Q: What does HSE06 on r2SCAN+rVV10 geometries give for wurtzite LiI, 180° domain wall, (10-10) wall plane (zigzag inversion domain boundary IDB*) (remark: not checked against measurements; small changes of the gap are unreliable)?
A: The calculated VBM–CBM gap (of a single domain, on the supercell's k-mesh) is 5.41 eV, the calculated VBM–CBM gap (with the walls, on the supercell's k-mesh) is 5.39 eV, the ΔE_v (relative to single domain) is 0.03 eV and the ΔE_CBM (vs. single domain) is 0.00 eV.

Q: What does a collision-limit estimate on CCSD(T)//PBE0-D3(BJ) give for the gas-phase reaction PbH4 → PbH3 + H (remark: not checked against measurements)?
A: The log10 k_∞ (s⁻¹), upper bound, 200 °C is -13.9, the log10 k_∞ (s⁻¹), upper bound, 300 °C is -8.5 and the log10 k_∞ (s⁻¹), upper bound, 400 °C is -4.6.

Q: What does rev-vdW-DF2 give for the reaction PhMe* → cyclo[C(CH2)CHCHCHCHCH]* + H* on Mo(110) (remark: not checked against measurements)?
A: The reaction energy relative to isolated adsorbed species, without coadsorbate interactions is -0.77 eV.

Task: estimate the LAK + Boltzmann transport with a constant mean free path result for Ir2ZnB2 [I4/mmm] (r2SCAN structure) (remark: not checked against measurements).
Answer: relative resistivity change in a transverse magnetic field (orbital effect, averaged over three axes, B times mean free path of 100 T nm) 3.5 %, relative resistivity change in a transverse magnetic field (orbital effect, averaged over three axes, B times mean free path of 1000 T nm) 100 %, three-axis-averaged longitudinal orbital magnetoresistance at Bλ = 100 T·nm 1.6 % and three-axis-averaged longitudinal orbital magnetoresistance at Bλ = 1000 T·nm 18 %

Task: estimate the r2SCAN with HSE06 band edges result for a substitutional palladium impurity at the aluminum site in zincblende AlAs [F-43m, #216] (remark: less sure for a partly filled d or f shell).
Answer: donor level (+/0) above E_v 0.62 eV, donor level (+/0) below E_c 1.47 eV, acceptor level (0/-) above E_v 0.94 eV and acceptor level (0/-) below E_c 1.15 eV

Task: estimate the DFT-HSE06 result for interstitial F in wurtzite ZnO [P63mc] (remark: a lower state may be missing; this method missed its lab check on levels).
Answer: zero-phonon line energy E_ZPL for capture of an electron by the defect with charge 0 1.67 eV, structural relaxation energy after a defect of charge 0 captures an electron 1.57 eV, mean phonon energy ħω for electron capture at q = 0 47 meV and classical barrier height E_b for radiationless electron capture at defect charge 0 0.00 eV

Task: estimate the PBEsol (partly with r2SCAN force constants) + T-matrix and Boltzmann transport result for a substitutional cobalt impurity at the carbon site in 3C-SiC (charge state +1, off-site Co (interstitial–vacancy-like), free-carrier scattering neglected, defect concentration 1×10²⁰ cm⁻³) (remark: the same calculation in r2SCAN missed its lab check on dopants that give free carriers; from a small supercell, whose images affect the defect strongly; rough, as a distortion around the defect is nearly unstable).
Answer: average defect scattering rate of 2 THz phonons from mass contrast alone 0.24 ns⁻¹, average defect scattering rate of 3 THz phonons from mass contrast alone 1.5 ns⁻¹, average defect scattering rate of 4 THz phonons from mass contrast alone 6.9 ns⁻¹, average defect scattering rate of 6 THz phonons from mass contrast alone 100 ns⁻¹, average defect scattering rate of 8 THz phonons from mass contrast alone 95 ns⁻¹ and average defect scattering rate of 12 THz phonons from mass contrast alone 52 ns⁻¹

Task: estimate the DFT-HSE06 result for a substitutional calcium impurity at the gallium site in monoclinic Ga2O3 (ground-state structure at each charge state q) (remark: the supercell may bias an open shell's anisotropy; not checked against measurements).
Answer: ΔE^f (q = +1, E_F = E_v, hydrostatic, ΔV/V_0 = -1.5%) 203 meV, ΔE^f (q = +1, E_F = E_v, hydrostatic, ΔV/V_0 = +1.5%) -236 meV, strain-induced shift in formation energy under +2% in-plane biaxial strain on (001), q = +1, E_F = E_VBM -554 meV, change in defect formation energy at -1% strain under uniaxial stress along [100], charge state +1, Fermi level at the VBM 87 meV and change in defect formation energy at +1% strain under uniaxial stress along [100], charge state +1, Fermi level at the VBM -91 meV

Task: estimate the DFT-r2SCAN result for Sn occupying Cu sites at the (211) twin boundary of θ-CuAl2 (on a Cu site at a distance of 3.1 Å from the grain boundary plane, 1 solute atom per 0.74 nm² of boundary) (remark: not checked against measurements; a lower, rearranged form isn't counted).
Answer: ΔE_seg from a substitutional site in bulk CuAl2 (negative = attractive) 0.50 eV

Task: estimate the CCSD(T)//ωB97X-D3(BJ) result for the gas-phase ion-pair formation e⁻ + GaH3(OMe2) → GaH3⁻ + Me2O⁺ + e⁻ (remark: not checked against measurements).
Answer: reaction threshold energy from thermochemistry at 0 K 10.32 eV

Task: estimate the DFT-HSE06 result for hydrogen interstitial defect in a-In-Ga-O, In/Ga = 3/1 (structure 1, 180 atoms per cell) (remark: a learned potential made the glass; not checked against measurements; the RPA puts such levels lower in energy).
Answer: (+1/-1) transition level below the conduction band minimum (most stable site for each charge state, hydride only for charge -1) -1.10 eV and thermodynamic (+1/-1) level measured downwards from the conduction band minimum, with the site optimized separately for each charge state -0.60 eV

Q: What does optB86b-vdW give for a two-quintuple-layer α-In2Se3 slab with stacking sequence AcBbA-BcCaB and both tetrahedral sides adjoining the van der Waals gap (under -1% biaxial strain, stacking listed bottom to top, anions in uppercase) (remark: not checked against measurements; a layer's own planes slip at some shifts, so it may keep its form only by symmetry)?
A: The E_VBM − E_vac (top side) is -6.375 eV and the E_CBM − E_vac (top side) is -5.878 eV.

Task: estimate the HSE06-D3(BJ)//r2SCAN+rVV10 with a CCSD(T) cluster correction result for the etch step (*Ge)3GeH + HF(g) + HF(g) → (*Ge)3GeF + HF(g) + H2(g) (HF replacing H, with a second HF as the proton's relay) on Ge(111), with one H on each top Ge atom (1.25 nm² cell) (remark: not checked against measurements).
Answer: E(slab with both reactants co-adsorbed) − E(slab) − ΣE(isolated molecules) -0.39 eV, E(separated products) − E(separated reactants) -0.24 eV, final-state energy relative to the separated reactants (products still adsorbed) -0.67 eV and total desorption energy of the two gaseous products 0.43 eV

Q: What does r2SCAN+rVV10 give for a Cl atom (in Cl3Hf; bonded to Hf; one of 2 alike) of the adsorbed product of the step O-H* + HfCl4 → O-HfCl3* + HCl on hydroxylated m-HfO2(001) at a bridging OH coverage of 7.6 nm⁻² (coverage = 0.95/nm2) (remark: the product may have lower forms)?
A: The bond distance R(Cl–Hf) is 2.38 Å and the vertical position with respect to the top non-H surface atom prior to adsorption is 2.8 Å.

Task: estimate the LC-ωPBE-D3(BJ)/SMD//B3LYP-D4 result for H3O⁺-mediated Si–O bond hydrolysis in Si(OH)2F–OSiH3 (SiO2 cluster model) in aqueous solution (1 further explicit water, etchant at 1 mol/L, associative path) (remark: this method missed its lab check; with so few waters the separated reactants lie too high, so the etchant seems too reactive).
Answer: G_rel of the reactant complex (RC) at 25 °C, with the infinitely separated reactants set to zero 28.3 kJ mol⁻¹, free energy of the adduct intermediate relative to the isolated reactants at 25 °C 78.1 kJ mol⁻¹ and ΔG_PC relative to isolated reactants (T = 25 °C) 54.1 kJ mol⁻¹

Q: What does transition-state theory on optB88-vdW//r2SCAN+rVV10 (no better than guessing on published processes) give for the initial uptake of tetrakis(dimethylamido)hafnium after the inhibitor (dimethylamino)trimethylsilane (100 Pa; a layer with a one-molecule gap in each cell wherever it stays) on clean Pt(111) compared with amorphous HfO2 with an OH density of 6.7 nm⁻² (precursor partial pressure 10 Pa) (remark: r2SCAN+rVV10 missed its lab check on sticking probabilities; first steps on ideal surfaces, not a film's selectivity; one patch of a glass that a learned potential made; this approach missed its lab check on selectivity; uptake on HfO2 is rough; uptake on Pt(111) may be too high)?
A: The decadic logarithm of the uptake rate ratio r(Pt(111))/r(HfO2) at 150 °C is 0.0 and the decadic logarithm of the uptake rate ratio r(Pt(111))/r(HfO2) at 250 °C is 0.1.